Calculated properties

Within PBEsol, tetragonal Co-Ag-Cu compound Co$_{2}$AgCu (space group I4/mmm) is found to have an energy of formation of 0.36 eV/atom.

The (010) face of orthorhombic hafnium niobium phosphide (HfNb$_{2}$P) (space group Cmcm) (t$_{film}$ = 14.7 Å) was studied in r2SCAN, where its surface energy equals 2.42 J/m2.

Within PBEsol, orthorhombic PbSbO$_{2}$I (space group Cmcm) is found to have a shear modulus (Hill average) of 25.09 GPa, a Young's modulus (Hill average) of 64.08 GPa, a Poisson's ratio (Hill average) of 0.277, a longitudinal speed of sound in a polycrystal of 3.272 km/s, a transverse speed of sound in a polycrystal of 1.816 km/s and an elastic Debye temperature of 217.3 K.

Within PBEsol+DMFT, tetragonal Hf-Ni-Al compound HfNiAl$_{5}$ (space group P4/mmm) is found to have a largest lasting moment of a d shell in the paramagnet of 0.023 μB and a largest instantaneous moment of a d shell of 0.935 μB.

A neutral Ga-on-Sb antisite in Y6GaSb2 (space group P31m) (27-atom cell) was studied in r2SCAN, where its density of states within about 0.4 eV of the Fermi level equals 1.200 states/eV per atom.

Within r2SCAN, Ir12NiRu3 (space group Immm) is found to have a mean distance from Ru to its 12 nearest neighbours of 2.702 Å.

a (0001)-oriented rhombohedral Nb-W compound Nb$_{4}$W$_{3}$ surface (space group R$\bar{3}$m) (t$_{film}$ = 13.0 Å) was studied in r2SCAN, where its mean distance to the nearest neighbour equals 2.681 Å, its distance between the film's outermost nuclei equals 11.44 Å and its shortest distance between two atoms equals 2.488 Å.

Within HSE06+D3(BJ), Ga-site Hg (HgGa) in monoclinic indium gallium selenide (InGaSe$_{3}$) (space group C2/m) (1 of 6 replaced) (remark: doubtful) is found to have a net spin moment of the cell of 0.250 μB and a largest spin moment on one atom of 0.065 μB.

A neutral Si vacancy (site 1 of 5) in SnSi3 (space group P-4m2) (24-atom cell) was studied in HSE06, where its calculated gap between filled and empty levels equals 0.000 eV.

Within HSE06, the (100) face of tetragonal tantalum molybdenum carbide (Ta$_{4}$MoC$_{4}$) (space group I4/m) (t$_{film}$ = 13.8 Å) is found to have a work function of 3.56 eV.

Within optB86b-vdW, a neutral Zn monovacancy (VZn) (site 4 of 6) in rhombohedral magnesium zinc sulfide (MgZn$_{6}$S$_{7}$) (space group R3m) (42-atom simulation cell) (remark: doubtful: the moment doesn't fit the electron count, so bands are partly filled on this k-mesh) is found to have a net spin moment of the cell of 0.875 μB and a largest spin moment on one atom of 0.139 μB.

Within LDA, triclinic GaAl$_{2}$N$_{2}$As (space group P1) is found to have a density of states within about 0.4 eV of the Fermi level of 0.066 states/eV per atom.

a (0001)-oriented hexagonal Mg-Y-Zn compound Mg$_{3}$YZn$_{3}$ surface (space group P6$_{3}$/m) (t$_{film}$ = 6.8 Å) was studied in LDA (remark: doubtful: it includes the strain energy of another functional's geometry), where its surface energy equals 1.08 J/m2.

Ca-site Sc (ScCa) in monoclinic calcium titanium oxide (Ca$_{2}$Ti$_{3}$O$_{8}$) (space group C2/m) (1 of 8 replaced) was studied in HSE06 (remark: doubtful), where its net spin moment of the cell equals 0.000 μB and its largest spin moment on one atom equals 0.000 μB.

Within rVV10, Se-site Sb (SbSe) (site 6 of 6) in trigonal hafnium zirconium platinum selenide (HfZrPtSe$_{6}$) (space group P3m1) (1 of 24 replaced) is found to have a density of states within about 0.4 eV of the Fermi level of 0.299 states/eV per atom.

Within r2SCAN, a (010)-oriented orthorhombic Ag$_{2}$H$_{2}$F$_{5}$ surface (space group Immm) (t$_{film}$ = 9.6 Å) is found to have a surface energy of 0.19 J/m2.

cubic lithium strontium iron oxide (LiSr$_{4}$Fe$_{3}$O$_{12}$) (space group Im$\bar{3}$m) was studied in PBEsol (remark: doubtful), where its spin polarisation near the Fermi level equals 13.28 %.

Within r2SCAN, the (100) surface of Mg2SnSiP4 (space group I-4) (14.5 Å film) is found to have an ionization energy of 5.11 eV.

Within r2SCAN, Al substituting for Sn in Nb6FeSn (space group Pm-3) (1 in 4) is found to have a lattice constant a of 5.165 Å, a mean distance from the doped site to its 12 nearest neighbours of 2.867 Å and a change in volume per atom of -0.956 %.

Within PBEsol, a neutral Zr monovacancy (VZr) in tetragonal Zr-Ti-Ni compound Zr$_{2}$TiNi$_{9}$ (space group P4/mmm) (48-atom simulation cell) (remark: doubtful: the average over energy may be far from the value at the Fermi level itself, and can even change the other way) is found to have a density of states within about 0.4 eV of the Fermi level of 0.651 states/eV per atom.

A neutral Ni monovacancy (VNi) in tetragonal Zr-Ni-Cu compound Zr$_{4}$NiCu (space group I422) (24-atom cell, μ$_{i}$ = μ$_{i}$(pure element)) was studied in PBEsol, where its defect formation energy equals 1.94 eV.

Within r2SCAN, orthorhombic Sr$_{4}$Pd$_{3}$Au$_{5}$Sn$_{2}$Ge$_{6}$ (space group Fmm2) is found to have an energy of formation of -0.60 eV/atom.

Within WC, the (11$\bar{2}$0) face of hexagonal potassium strontium antimonide (KSrSb) (space group P6$_{3}$/mmc) (t$_{film}$ = 11.5 Å) (remark: doubtful: it includes the strain energy of another functional's geometry) is found to have a surface energy of 0.49 J/m2.

rhombohedral hafnium zirconium selenide (Hf$_{3}$ZrSe$_{8}$) (space group R$\bar{3}$m) was studied in r2SCAN+D3(BJ), where its density equals 6.741 g/cm³, its mean distance to the nearest neighbour equals 2.665 Å, its lattice constant a equals 7.515 Å, its lattice constant c equals 19.01 Å, its mean distance from Zr to its 6 nearest neighbours equals 2.687 Å and its mean distance from Hf to its 6 nearest neighbours equals 2.664 Å.

Within HSEsol, the (010) face of orthorhombic silver tin selenide (Ag$_{2}$SnSe$_{3}$) (space group Cmc2$_{1}$) (t$_{film}$ = 3.7 Å) is found to have an electron affinity of 3.99 eV.

a (010)-oriented monoclinic Ca-Cu-Ga compound Ca$_{2}$Cu$_{2}$Ga surface (space group C2/c) (t$_{film}$ = 5.6 Å) was studied in HSE06, where its density of states within about 0.2 eV of the Fermi level equals 0.535 states/eV per atom.

a (110)-oriented orthorhombic La-Ni-Sn compound La$_{2}$NiSn$_{4}$ surface (space group Amm2) (t$_{film}$ = 8.0 Å) was studied in HSE06, where its density of states within about 0.2 eV of the Fermi level equals 0.480 states/eV per atom.

Within PBEsol, hexagonal Ta-Ni-Ga compound TaNiGa (space group P$\bar{6}$m2) is found to have an elastic Debye temperature of 382.8 K.

orthorhombic Ca$_{5}$Ge$_{3}$H (space group Fmmm) was studied in r2SCAN, where its density of states within about 0.4 eV of the Fermi level equals 0.471 states/eV per atom.

Cu-site Zn (ZnCu) (next to 4 Al, 4 Cu and 3 Ir) in triclinic Ir-Cu-Al compound Ir$_{3}$Cu$_{4}$Al$_{3}$ (space group P$\bar{1}$) (1 of 12 replaced) was studied in optB88-vdW (remark: doubtful: it includes the strain energy of another functional's geometry), where its substitution energy equals -0.23 eV.

The (11-20) surface of La2CuSi (space group R3m) (4.2 Å film) was studied in r2SCAN, where its work function equals 2.76 eV.

The (11-20) surface of Ti2PtCuAl2 (space group P-6m2) (4.3 Å film) was studied in r2SCAN+SOC, where its density of states within about 0.2 eV of the Fermi level equals 1.280 states/eV per atom.